Computed values

compound, system, functional, remark, "free-surface segregation energy from a substitutional site in bulk RuAl (negative if bound), solute on the RuAl fracture surface [eV]"
Ti substituting for Ru at the coincidence interface of RuAl(110) with Ti-terminated TiN(111), "1 solute per 1.64 nm², 13:21 surface unit cell match, twist angle 11.3°, TiN strain 1.7% and -1.2%", r2SCAN, "not checked against measurements; an idealized interface, with no sites tried inside the TiN; the conductor would break within itself first", -0.90